Simulation summary

In₇P₂As₂Sb₃ (space group P1), neutral V_{In} center (site 1 of 7), 28-atom cell / MS-B86bl / calculated energy gap between occupied and unoccupied states: 0.000 eV
MgTi₂Pt₂ (100) surface (space group P4/mbm), 7.5 Å film / r2SCAN+SOC / surface energy: 2.3 J/m²
RuCuAl4 (space group P4/mmm) / PET-OMAD-S (machine-learned potential) / volume per atom: 16 A^3/atom
MgSnFeF₆ (space group C2) / HSE03 / calculated energy gap between occupied and unoccupied states: 3.441 eV / maximum local spin moment: 3.553 μ_B
BiAt (space group C2/m), Se_{Bi} center (3-fold site), 1 in 12 / rVV10 (remark: doubtful) / substitution energy E_sub: -0.1 eV
La₂Pd₄As₃Te (space group C222) / r²SCAN / average DOS within approximately ±0.4 eV of the Fermi level: 0.449 states/eV per atom
Si5C3 (space group P3m1), neutral Si-on-C antisite (site 2 of 3), 32-atom cell / TASK / average DOS within approximately ±0.4 eV of the Fermi level: 0.117 states/eV per atom
TiVO₃ (space group R3̄) / N12 / maximum local spin moment: 1.892 μ_B
Na4Cd4As3P (space group P-43m) / HSE / calculated band gap: 0.4 eV
La₃Cu₂Al₃ (space group P2₁/m), Zn_{Al} center (9-fold site), 1 in 12 / DFT-LDA (remark: doubtful: it includes the strain energy of another functional's geometry) / substitution energy E_sub: 0.2 eV
ordered GaAs₀.₄Sb₀.₆ (100) surface (space group I4̄m2), 8.4 Å film / GGA-PBEsol / surface energy: 0.6 J/m²
Rb₂Bi₂O₅ (space group P1) / GGA-PBEsol (remark: doubtful: a reported test of magnetic order or of stability may not show what is said of it) / shear modulus (VRH average): 14.31 GPa / VRH Young's modulus: 36.33 GPa
RbKAg₂Te₂ (112̄0) surface (space group P3̄m1), 11.8 Å film / r2SCAN+D4 / ionization potential (IP): 4.5 eV
UV2O6 (space group C2/m) / HSE / maximum local spin moment: 1.432 μ_B
A15 Ta₃Sn, Bi_{Sn} center, 25% Bi / r2SCAN+SOC / average DOS within approximately ±0.4 eV of the Fermi level: 0.862 states/eV per atom
Mg3Zr4 (space group P63/m) / mBEEF / average DOS within approximately ±0.4 eV of the Fermi level: 0.843 states/eV per atom
Sc₃BPb (space group R3̄m), Al_{Pb} center, 1 in 7 / r²SCAN / substitution energy E_sub: 1.1 eV
Zr₅NiSb₃ (space group P6₃/mcm), Au_{Ni} center, 1 in 4 / r²SCAN / substitution energy E_sub: -0.3 eV
B₂CS (space group I4̄2d) / GGA-PBEsol / incompressibility: 222 GPa
Ti₂MoC₂Si (space group P6̄m2) / HSE / average DOS within approximately ±0.4 eV of the Fermi level: 0.326 states/eV per atom
RbLaTl₂Br₆ (space group R3) / GGA-PBEsol / incompressibility: 13 GPa
La₆PtSe₅ (010) surface (space group C2/m), 19.1 Å film / GGA-PBEsol / average DOS within approximately ±0.2 eV of the Fermi level: 0.720 states/eV per atom
PtCu4Ga (space group P-3m1), (11-20) surface, 6.2 Å film / r²SCAN / avg. NN distance r_NN: 2.480 Å / z_max − z_min of the slab's atomic positions: 4.606 Å / smallest interatomic separation: 2.416 Å
CdHg₂STe₂ (space group Cm), Zn_{Cd} center, 1 in 6 / HSE / calculated widest DOS gap near the Fermi level E_F: 0.626 eV / calculated energy gap between occupied and unoccupied states: 0.626 eV